Simulation summary

crystal & symmetry & system & expt. & functional & remark & result \\
\hline
InSbSe & Pm & - & - & rVV10 & - & incompressibility 22 GPa \\
Cr & Im-3m & (311) surface, 11.5 Å film & Cr (bcc, Im-3m): work function = 4.6 eV & HLE17 & - & workfunction 4.21 eV \\
Pb3S2Br2 & C2/m & - & - & PBEsol & - & harmonic average of the effective mass of holes over crystal directions 0.389 m₀ \\
Cu2GeS3 & Imm2 & (100) surface, 9.4 Å film & - & r2SCAN & - & E$_{surf}$ 0.40 J m-2 \\
Hf$_2$Zr$_7$ & P-62m, no. 189 & (10-10) face, d$_{slab}$ = 7.5 Å & - & PBEsol & - & near-Fermi-level density of states (DOS, window half-width ≈ 0.2 eV) 1.631 states/eV per atom \\
Hg$_2$Zn$_3$Se$_2$S$_2$Te & Pm, no. 6 & - & - & PET-OMAD-S (machine-learned potential) & - & G$_{VRH}$ 20.24 GPa; E$_{Hill}$ 54.23 GPa; Γ-point frequency of the computational cell's topmost phonon branch 305.0 cm-1; E$_{mix}$ (ref. Hg$_2$Zn$_3$Se$_4$Te and Hg$_2$Zn$_3$S$_4$Te, both R3m) 2.940 meV/atom; polycrystalline Poisson's ratio ν (Hill average) 0.340; aggregate compressional wave velocity V$_P$ 3.609 km/s \\
Mg2GeO4 & Fd-3m & C substituting for O, 1 in 32 & Mg2GeO4 (spinel, Fd-3m): optical gap = 5.1 eV (film, spectroscopic ellipsometry) & evGW0@r2SCAN & - & calculated maximum gap around the Fermi energy 4.845 eV; calculated E$_{LUMO}$ − E$_{HOMO}$ 4.845 eV \\
SrInN & - & (100) film, about 10 Å thick (on the ordered crystal's own axes), with Ag for the outermost In & - & MS0 & - & workfunction 2.97 eV \\
orthorhombic CaGe$_2$O$_5$ & - & tellurium-on-germanium substitution (6-fold site), 1 in every 8 substituted & - & r2SCAN & - & ΔE$_{sub}$ 4.49 eV \\
ZrVSb & I4/mmm & (100) surface, 8.0 Å film & - & HSE06 & doubtful: it includes the strain energy of another functional's geometry & E$_{surf}$ 1.74 J m-2 \\
Ga2BiSbS4 & P2/m & - & - & PBE0 & doubtful: it includes the strain energy of another functional's geometry & E$_{mix}$ (ref. GaBiS$_2$ and GaSbS$_2$, both R-3m) 1.347 meV/atom \\
Sc2IrAg & Fm-3m & neutral Ag-on-Sc antisite, 32-atom cell & - & HISS & - & near-Fermi-level density of states (DOS, window half-width ≈ 0.4 eV) 0.430 states/eV per atom \\
Zr$_2$Ta$_2$WC$_5$ & C2/m, no. 12 & - & - & PBEsol & - & near-Fermi-level density of states (DOS, window half-width ≈ 0.4 eV) 0.282 states/eV per atom \\
Cu3PSe4 & Pmn21 & Co substituting for Cu (site 2 of 2), 1 in 12 & - & SOGGA11 & doubtful: it includes the strain energy of another functional's geometry & ΔE$_{sub}$ 0.37 eV \\
SnPtS$_2$Te$_2$ & P3m1, no. 156 & - & - & r2SCAN-L & - & near-Fermi-level density of states (DOS, window half-width ≈ 0.4 eV) 0.266 states/eV per atom \\
CoPt2Ni & R-3m & - & - & MACE-MPA-0 (machine-learned potential) & - & incompressibility 227 GPa \\
NbTi2C3 & P-3m1 & (10-10) surface, 13.3 Å film & - & LDA & - & workfunction 3.89 eV \\
Cs$_2$NaAsBr$_6$ & Fm-3m, no. 225 & neutral bromine vacancy, supercell size: 30 atoms & - & r2SCAN & - & total magnetization of the cell 1 μB; largest atomic spin magnetic moment 0.512 μB \\
CoPt8 & I4/mmm & (100) surface, 4.1 Å film & - & PBEsol+SOC & doubtful & workfunction 5.27 eV \\
Bi$_2$S$_2$Se & - & neutral bismuth vacancy in a sheet, supercell size: 35 atoms & - & HSE06 & - & calculated maximum gap around the Fermi energy 1.751 eV; calculated E$_{LUMO}$ − E$_{HOMO}$ 0.000 eV \\
W$_2$B & I4/mcm, no. 140 & rhenium-on-tungsten substitution, 1 in every 16 substituted & - & LDA & - & near-Fermi-level density of states (DOS, window half-width ≈ 0.4 eV) 0.563 states/eV per atom \\
In$_5$Al$_3$PSb$_7$ & Pm, no. 6 & neutral indium vacancy (site 5 of 5), 32 atoms per supercell, pure elements as reference & - & LDA & doubtful: it includes the strain energy of another functional's geometry & E$_{form}$ 2.38 eV \\
RbIO$_2$F$_2$ & Pca2$_1$, no. 29 & - & - & HISS & - & calculated maximum gap around the Fermi energy 6.672 eV; calculated E$_{LUMO}$ − E$_{HOMO}$ 6.672 eV \\
HfCrAl4 & Pmma & - & - & PBEsol & - & cell parameter a 7.599 Å; unit cell dimension b 3.916 Å; lattice parameter c 6.555 Å \\
HfZrNb$_2$N$_4$ & P-6m2, no. 187 & boron-on-nitrogen substitution (next to 3 Nb and 3 Zr), 1 in every 16 substituted & - & r2SCAN & - & near-Fermi-level density of states (DOS, window half-width ≈ 0.4 eV) 0.365 states/eV per atom \\
La$_2$Sc$_3$ & R-3m, no. 166 & (11-20) face, d$_{slab}$ = 3.4 Å & - & HSE06 & - & calculated band-gap energy 0.00 eV \\
phi-AgIn2 & I4/mcm & - & a = 6.883, c = 5.615 Å (CuAl2 type) & PBEsol & - & cell parameter a 6.827 Å; lattice parameter c 5.600 Å \\
Cu2SnBi & P-3m1 & - & - & MACE-MPA-0 (machine-learned potential) & - & C$_{44}$ 28.41 GPa; polycrystalline Poisson's ratio ν (Hill average) 0.352; aggregate compressional wave velocity V$_P$ 3.177 km/s; transverse sound velocity v$_t$ of the polycrystalline aggregate 1.520 km/s; Debye temperature derived from elastic moduli 185.6 K \\
Al$_2$BP$_3$ & Imm2, no. 44 & (100) face, d$_{slab}$ = 3.6 Å & - & r2SCAN+D3(BJ) & - & electron affinity (EA) 3.81 eV \\
HfTiInAl & I4/mmm, no. 139 & - & - & vdW-DF2 & - & near-Fermi-level density of states (DOS, window half-width ≈ 0.4 eV) 0.796 states/eV per atom; G$_{VRH}$ 45.31 GPa; E$_{Hill}$ 116.5 GPa; Γ-point frequency of the computational cell's topmost phonon branch 304.6 cm-1; E$_{mix}$ (ref. Ti$_2$InAl and Hf$_2$InAl, both P4/mmm) 3.382 meV/atom; polycrystalline Poisson's ratio ν (Hill average) 0.285 \\
Zn$_5$SSe$_3$Te & Cm, no. 8 & neutral tellurium on the selenium site (site 2 of 3), supercell size: 30 atoms & - & HSE06 & - & calculated maximum gap around the Fermi energy 1.456 eV; calculated E$_{LUMO}$ − E$_{HOMO}$ 1.456 eV \\
Zn3STe2 & Imm2 & (010) surface, 12.4 Å film & - & BEEF-vdW & doubtful: it includes the strain energy of another functional's geometry & E$_{surf}$ 0.26 J m-2 \\